DFT results

| Crystal | Symmetry | Method | Result |
|---|---|---|---|
| Cu₇Al₃ | C2/m, no. 12 | r²SCAN | density of states at the Fermi level 0.25 per eV per atom |
| LiRh₂Si₂ | P4/mbm, no. 127 | r²SCAN | volume-specific absorption cross-section σ_abs/V of a small sphere in H₂O (400–700 nm) 14 μm²/μm³; volume-specific absorption cross-section σ_abs/V of a small sphere in H₂O (700–1350 nm) 8.1 μm²/μm³ |